Simulation summary

Ta(NtBu)(NEt2)3 adsorbed on Ge(100)-(2×1), with one OH and one H on each dimer, and every OH on the same side of the row, coverage 0.39 per nm², intact by ωB97M-V//r2SCAN+rVV10 (remark: not checked against measurements; at best metastable, as a reacted form is lower in r2SCAN+rVV10) → electronic adsorption energy ΔE_ads, exothermic negative -1.13 eV
HfZrO4 (space group Pc), C on O's site next to W on Hf's site, polar orthorhombic phase, Hf and Zr in alternate (001) planes, charge -1, spin 1/2, on the O site with 1 Hf and 2 Zr at a mean 2.11 Å, about C1 symmetry, nucleus: Zr with 6 O at 2.05 to 2.25 Å and 1 C at 2.22 Å, 3.17 Å from the atom with the most spin by PBEsol on HSE06 geometries → local spin population from Voronoi analysis 0.024 electrons
cubic diamond (carbon), C_i–As_C center, charge -1, Cs symmetry, local vibrational mode: the 3rd highest of 5 found about its light atoms, mostly of atoms other than the defect's C by RPBE at r2SCAN's lattice (remark: the defect has a further local mode, which wasn't calculated) → harm. freq. 1454 1/cm
amorphous In-Ga-Zn-O (In:Ga:Zn = 1:2:1), O atom (bonded to 1 In, 2 Ga and 1 Zn; 2.83 Å from the defect) at interstitial H (charge -1; as H on metal; nearest metals Ga at 1.5 Å, Zn at 2.3 Å, Ga at 3.1 Å, Ga at 3.2 Å and Ga at 3.2 Å) by LAK on r2SCAN geometries (remark: such values missed their lab check; a learned potential made the glass; usually not the lowest form at this charge; the sign means little, as η is near 1) → oxygen-17 quadrupolar coupling C_Q 1.39 MHz
a 5-atom Re cluster on bare ZrN(100), unreacted with the surface by r2SCAN+rVV10 (remark: this method missed its lab check; the flat form isn't level) → energy change on going from the flat-lying to the heaped or upright form -1.37 eV
zircon-type ZrSiO4, H_i–P_Si center, in its lowest form at each charge by DFT (r2SCAN) (remark: the pair may not be bound; not checked against measurements) → E(2+/0) - E_VBM 3.39 eV, pressure coefficient of the (+2/0) transition level relative to the valence band maximum -3 meV/GPa, pressure coefficient of the depth of the (+2/0) charge transition level below the conduction band edge 31 meV/GPa
amorphous In-Ga-Zn-O (In:Ga:Zn = 2:3:1), O atom (of a hydroxyl; neighbours Ga at 2.03 Å (which has 6 O), Zn at 2.12 Å (5 O), In at 2.20 Å (6 O); H at 1.008 Å; 1.01 Å from the defect) at interstitial H (charge -1; as a hydroxyl; nearest metals Zn at 2.3 Å, Zn at 2.4 Å, In at 2.6 Å, Ga at 2.6 Å and Ga at 2.7 Å) by r2SCAN ΔSCF (remark: a learned potential made the glass; metals trap two of the electrons, and in HSE06 such forms are almost never as stable as charge +1; includes a lasting rearrangement of the glass; without the cell's charged background, about 0.2 eV higher per unit of positive charge) → ΔBE(O 1s) relative to the O mean in the defect-free film 0.67 eV
hydroxylated α-Al2O3(0001) surface with 15.3 bridging OH groups per nm², C atom (bonded to 3 H and N; one of 4 alike) of intact adsorbed Zr(NEtMe)4, coverage 0.73 per nm² by HSE06 ΔSCF on r2SCAN+rVV10 geometries (remark: not checked against measurements) → core-electron binding-energy shift, C 1s, relative to C bonded to 3 H and N in Zr(NEtMe)4 gas, averaged over 4 such sites -1.07 eV
Ag at the CSL interface of Mo(110) with two graphene layers, one solute atom per 1.12 nm², matched at 16:22 surface cells, rotated by 6.2°, graphene strained by -0.1% and -2.6% by r2SCAN+rVV10 (remark: not checked against measurements; an idealized interface, with no sites tried inside the graphene) → free-surface segregation energy from a substitutional site in bulk Mo (negative if bound) (solute on the graphene fracture surface) 0.87 eV
Ru2Al3 (space group I4/mmm, no. 139), N at a vacancy of Ru near Ru on Al's site, replacing one 2a Al atom by PBEsol + defect scattering theory (remark: not checked against measurements) → direction-averaged residual resistivity per atomic percent in the dilute limit 99.6 μΩ cm per at.%
amorphous Ga-Zn-O with Ga:Zn = 2:1, O atom (bonded to 2 Ga and 1 Zn; 3.52 Å from the defect) at an O vacancy (charge +2; the missing O was bonded to 2 Ga and 1 Zn; nearest metals Ga at 2.0 Å, Ga at 2.3 Å, Zn at 2.5 Å, Ga at 3.1 Å and Ga at 3.4 Å) by DFT (r2SCAN) (remark: such values missed their lab check; a learned potential made the glass; includes a lasting rearrangement of the glass) → oxygen-17 quadrupolar coupling C_Q 4.64 MHz, quadrupolar asymmetry 0.19
disilicon dinitride oxide (space group Cmc2_1, no. 36), O_N–Al_Si center, charge +1, spin 1/2, about C1 symmetry, nucleus: Si with 1 O at 1.60 Å and 3 N at 1.70 to 1.76 Å, 1.76 Å from the atom with the most spin by DD-PBE0 on HSE06 geometries (remark: the isotropic part lacks core polarization) → ²⁹Si isotropic hyperfine coupling constant 26.2 MHz, axial component b of the ²⁹Si hyperfine tensor (A∥ = a + 2b) -0.21 MHz
5-atom Pt cluster on the bare NiAl(110) surface, lowest heaped or upright form by r2SCAN+rVV10 → shortest Pt-Pt internuclear distance in the cluster 2.57 Å, shortest distance to a surface Al atom 2.39 Å, Bader charge transfer from the cluster to the support (positive when the cluster loses electrons) -4.27 e, net spin magnetization of the cluster by Hirshfeld partitioning 0.0 μB, energy to detach the cluster from the support with its shape held frozen (positive if bound) 14.96 eV
initially bare HfN(100), after adsorbing 19.6 F per nm², 0.81 nm² cell by r2SCAN+rVV10 (remark: a rebuilt layer, which a real surface needn't reach; the slab may be too thin) → Bader charge averaged over added fluorine atoms that each bind 2 Hf and sit over 0.6 Å below one or more of those -0.80 e, average F-Hf bond length for added F bonded to 2 Hf (at least one of them more than 0.6 Å above the F) 2.100 Å
aqueous AlCl2(H2O)-NH2 + HF reaction (Al–N cleavage, AlN cluster model), 3 further explicit waters, etchant at 1 mol/L, a path on which the metal first binds the new group by PBE0-D3(BJ)/SMD//B3LYP-D4 (remark: this method missed its lab check; includes the metal's uptake of water; the metal may hold too few waters) → Gibbs free energy of the reactant complex relative to the separated reactants at 25 °C -11.6 kJ/mol, ΔG_TS1 relative to the sum of the isolated reactants (Al–F bond making, T = 25 °C) 39.5 kJ/mol, ΔG of the intermediate vs. separated reactants (bond intact, new ligand other than H2O on the metal, 25 °C) -34.3 kJ/mol, G(TS2) − G(separated reactants) for Al–N bond breaking with H transfer at 25 °C 20.4 kJ/mol, ΔG(separated reactants → product complex) at 25 °C -44.4 kJ/mol
baddeleyite-type hafnium oxide, Y_Hf–Sn_Hf center, charge 0, spin 1/2, about C1 symmetry, nucleus: O with 1 Sn at 2.01 Å, 1 Hf at 2.10 Å, 1 O at 2.23 Å and 1 Y at 2.39 Å, 2.23 Å from the atom with the most spin by DD-PBE0 on HSE06 geometries → a_iso(¹⁷O) -39.4 MHz, anisotropic part b of the ¹⁷O hyperfine interaction (A∥ = a_iso + 2b) -58.2 MHz, CQ(¹⁷O) 6.45 MHz, local spin population from Voronoi analysis 0.358 electrons
solid Fe(C20H28) (C20H28 has SMILES CC(C)(C)C([c-]1cccc1)C([c-]1cccc1)C(C)(C)C), molecular crystal, space group C2, 3 formula units per primitive cell, an ordered model of a disordered crystal by rev-vdW-DF2 → D_calc 1.308 g/cm³, lattice constant along the unique axis 9.737 Å
SiH3Cl* → SiH3* + Cl* over Si-terminated TaSi2(10-12) in the presence of 7.9 CH3 per nm², 1.53 nm² cell by harmonic transition-state theory on optB88-vdW//rev-vdW-DF2 (remark: the same calculation in rev-vdW-DF2 missed its lab check on clean surfaces' barriers; the surface itself rearranges; the layer has a lower arrangement that the search missed; the barrier may be far too high, as the path may not begin at the reactant's lowest pose; the saddle has no imaginary mode on a rigid slab; further bonds break past the saddle) → common logarithm of the rate constant of the back reaction in s⁻¹ per site, at 300 °C and unit coverages -2.9
α-cristobalite SiO2(101) with 4.9 Si-H groups per nm², surface O atom (bonded to 2 Si, and to Al of the adsorbate; 0.1 Å above the adsorbate-free surface's top heavy atom) beside intact adsorbed AlCl3, coverage 0.61 per nm² by r2SCAN on r2SCAN+rVV10 geometries → ground-state partial charge on O from Bader analysis -1.67 e, final-state Bader charge of O, including the core-hole charge -0.97 e
amorphous Ga-Zn-O with Ga:Zn = 1:5, O atom (bonded to 1 Ga and 2 Zn; 3.11 Å from the defect) at interstitial H (charge -1; as a hydroxyl; nearest metals Ga at 2.3 Å, Zn at 2.6 Å, Zn at 2.7 Å, Ga at 2.7 Å and Ga at 3.4 Å) by DFT (r2SCAN) (remark: not checked against measurements; a learned potential made the glass; metals trap two of the electrons, and in HSE06 such forms are almost never as stable as charge +1; without the cell's charged background, about 0.2 eV higher per unit of positive charge; with the core hole its sign may differ) → initial-state O 1s core-level binding energy shift relative to the O average in the defect-free film -0.06 eV, initial-state contribution to the O 1s binding energy shift, referenced to the same atom with no defect present 0.16 eV
amorphous In-Ga-Zn-O (In:Ga:Zn = 1:4:1), O atom (bonded to 2 Ga and 1 Zn; 3.66 Å from the defect) at an O vacancy holding two H (charge 0; as two H on metals; the missing O was bonded to 3 Ga; nearest metals Ga at 2.1 Å, Ga at 2.3 Å, Ga at 2.9 Å, Zn at 3.0 Å and Ga at 3.2 Å) by LAK on r2SCAN geometries (remark: such values missed their lab check; a learned potential made the glass; includes a lasting rearrangement of the glass) → oxygen-17 quadrupolar coupling C_Q 5.41 MHz
Ru(0001) with a quarter monolayer of atomic oxygen adsorbed at hcp hollows in a (2×2) arrangement, N atom (bonded to H, and to 3 Ru of the surface) of intact adsorbed NH, coverage 0.99 per nm² by RPBE ΔSCF on r2SCAN+rVV10 geometries (remark: not checked against measurements) → EB(N 1s) + Φ(adsorbate-free surface) − EB(N 1s of N bonded to 3 H in gas-phase NH3) -2.96 eV
H/Si(100)-(2×1) with one H at each end of every dimer, reaction Si-H* + In(acac)3 → Si-In(acac)2* + Hacac (ligand exchange on a hydrogen-ended surface), 1.18 nm² cell by RPBE//r2SCAN+rVV10 (remark: not checked against measurements) → binding energy of the reactant to the surface (negative if bound) 0.61 eV, energy of the separated products relative to the separated reactants 0.31 eV, relative energy of the adsorbed product state before desorption (separated reactants = 0) 1.28 eV, energy required to desorb the gaseous product -0.97 eV
Si0.5Ge0.5(100)-(2×1):H (one H bonded to each dimer atom), band of the rock of CH2 bonded to C and N (mixed with the rock of CH3 bonded to C; 2 modes per cell) at the reacting site after the step Si-H* + Hf(NEtMe)4 → Si-Hf(NEtMe)3* + HNEtMe, 1.2 nm² cell by r2SCAN+rVV10 (remark: one random arrangement of the alloy; the product may have lower forms) → fraction of the band's vibrational character from the assigned motion 46 %